Computed values

When the gas-phase dissociative ionization e⁻ + AlMe(NCO) → AlMe⁺ + NCO + 2 e⁻ is calculated with B2GP-PLYP-D3(BJ)//ωB97X-D3(BJ) (remark: not checked against measurements), the thermodynamic threshold energy at 0 K is 11.59 eV.

When the gas-phase dissociative electron attachment e⁻ + CF3CH=CF2 → CF2=CH + CF3⁻ (parent molecule: 1,1,3,3,3-pentafluoropropene) is calculated with B2GP-PLYP-D3(BJ)//ωB97X-D3(BJ) (remark: not checked against measurements), the thermodynamic threshold energy at 0 K is 3.04 eV.

When the aqueous reaction HF + Si(OH)3(OBF(OH)) → BF2(OH) + Si(OH)4 (undissociated molecules at 1 mol/L in pure water, no explicit solvent) is calculated with r2SCAN-D4/SMD//B3LYP-D4 (remark: ωB97M-V favors borates' fluorination far too much, to judge by measurements; the continuum hydrates HF too weakly), the ΔrG(25 °C) is -20.1 kJ mol⁻¹.

We ran RPBE-D3//r2SCAN+rVV10 on AlMe3 adsorbed on bare Si(111), with adatoms and rest atoms (2×2) (coverage 0.65 per nm², reacted: split into AlC2H6 (on Si) and CH3 (on Si), 1 Al-C bond opened) (remark: the same calculation in r2SCAN+rVV10 missed its lab check; counts from the monomer, though the vapour can be largely dimers; other products may be lower) and found that its ΔE_ads, reactive, from the gas phase (exothermic < 0) is -2.16 eV.